DFT results

At the r2SCAN + Landauer transport level, the L12 Al3Sc(111) / 11 atomic planes of N-terminated rock-salt TiN(111) / L12 Al3Sc(111) junction (listed from the bottom up, matched at 1:4:1 surface cells, strained by up to 2.3%, close-packed rows parallel, the two leads aligned) (remark: this method missed its lab check on sharp joins of pure metals; an idealized interface) shows an areal resistance of 4.79 fΩ m², a mean electron reflectivity of 72.1 % and a specific Landauer conductance (per unit area) of 0.1506 ×10¹⁵ S/m².

According to PBEsol + Landauer transport, the 35° asymmetric boundary in hcp ruthenium where an (7 -9 2 13) plane meets an (-5 -1 6 17) plane (remark: the same calculation in r2SCAN missed its lab check) has an areal resistance of 0.708 fΩ m², an average probability that an electron coming from the (7 -9 2 13) grain is reflected of 54.6 %, an average probability that an electron coming from the (-5 -1 6 17) grain is reflected of 55.6 % and a specific Landauer conductance (per unit area) of 0.7788 ×10¹⁵ S/m².